Calculated properties

| compound | case | method | remark | ⁷¹Ga C_Q [MHz] | electric field gradient asymmetry parameter |
|---|---|---|---|---|---|
| a-Ga-Zn-O (cation ratio Ga:Zn = 1:1) | Ga atom (bonded to 5 O at 1.86 to 2.11 Å), sample 1, generated by quenching, no defect introduced | DFT-r2SCAN | such values missed their lab check; a learned potential made the glass | -11.3 | 0.57 |